* Ge dangling bond (backed by three Ge) with added H near the interface of GeO2 on Ge(001) (model 2), Ge side of interface 1, d = 2.3 Å: DFT (r2SCAN) (remark: one site in one model; a lower structure may be missing; not checked against measurements) binding energy (positive if bound) relative to interstitial H 8.6 Å into the Ge (Fermi level at the VBM of Ge) 2.01 eV, binding energy (positive if bound) relative to interstitial H 8.6 Å into the Ge (Fermi level at mid-gap of Ge) 2.01 eV, binding energy (positive if bound) relative to interstitial H 8.6 Å into the Ge (Fermi level at the CBM of Ge) 1.83 eV